formula	functional	remark	result
P41212 TeO2(101) on I4/mmm Ba2ZnN2(001)	r²SCAN+rVV10	-	separation work 1.53 J m⁻²; minimum atom–atom distance between film and substrate 1.94 Å
RuB2/GaAs(001) Schottky junction	r²SCAN with HSE06 band edges	this method failed its lab check	n-type SBH 0.45 eV; p-type SBH 0.78 eV
tetragonal Y2BiO2(001) grown on cubic CdTe(110)	r²SCAN+rVV10	-	minimum atom–atom distance between film and substrate 3.14 Å; interface dipole potential step ΔV -0.88 eV
a-Ta0.9In0.1O2.4/GaN heterojunction	dielectric-dependent PBE0	a learned potential made the glass	calculated insulator band gap 5.509 eV
γ′-Cu3Al(001) grown on tetragonal BaTiO3(100)	r²SCAN+rVV10	-	minimum atom–atom distance between film and substrate 1.86 Å; interface dipole potential step ΔV 0.25 eV
Sb3Sc on amorphous HfSiO4	DFT (r2SCAN)	a learned potential made the glass	electrode work function (WF) after interface cleavage 3.535 eV; rigid work of separation 0.988 J m⁻²
cubic antiperovskite Ca3PN(110) on a cubic AlAs(110) substrate	r²SCAN+rVV10 with HSE06 band edges	-	valence band offset E_v(Ca3PN) − E_v(AlAs) 1.44 eV; conduction band offset E_c(Ca3PN) − E_c(AlAs) 1.08 eV
crystalline MoTaC2 on amorphous ZrO2 with 4.5 O/nm² between them	DFT (r2SCAN)	a learned potential made the glass	electrode work function (WF) after interface cleavage 5.321 eV
palmierite-type Ba3V2O8(0001) grown on rhombohedral Ba3Nb2O8(0001)	r²SCAN+rVV10	-	separation work 1.48 J m⁻²; minimum atom–atom distance between film and substrate 2.73 Å; interface dipole potential step ΔV 0.10 eV
P42/nmc ZrO2(101) on monolayer WS2	r²SCAN+rVV10	this method missed its lab check	film material's bulk k-value (static, out-of-plane) 49.9; high-frequency relative permittivity ε_∞ of the film's bulk crystal along the interface normal 5.11
Ga/InP(110) Schottky junction	DFT (r2SCAN)	-	interfacial energy 0.52 J m⁻²
largely disordered AuTl on amorphous HfO2 with 7 O/nm² between them	DFT (r2SCAN)	a learned potential made the glass	electrode work function (WF) after interface cleavage 4.432 eV
cubic CdSe(110) on a chalcopyrite CuAlTe2(110) substrate	r²SCAN+rVV10 with HSE06 band edges	this method missed its lab check	conduction band offset E_c(CdSe) − E_c(CuAlTe2) -1.61 eV
Cu(001) bonded to AlF3(11−20) (rhombohedral trifluoride type)	r²SCAN+rVV10	this method failed a lab check: a work of adhesion's change between two substrates	ideal work of separation (W_sep) 0.30 J m⁻²; metal–substrate work of adhesion W_a (not exceeding 2σ_metal) 0.30 J m⁻²; wetting angle 148 deg
a-Al2O3/crystalline HfMo interface	DFT (r2SCAN)	a learned potential made the glass; this method failed its lab check	Φ_m,eff 3.722 eV
Fm-3m NiSi2(110) on Pnma Sb2S3(101)	r²SCAN+rVV10	-	minimum atom–atom distance between film and substrate 2.26 Å; interface dipole potential step ΔV -0.09 eV